Simulation summary

* TiSi2 (Immm), (010) surface, 5.1 Å film: RPBE density of states at the Fermi level 0.840 states/eV per atom
* LiBeP (P4/nmm), (100)-oriented surface, 9.0 Å slab: r2SCAN meta-GGA electron affinity 2.9 eV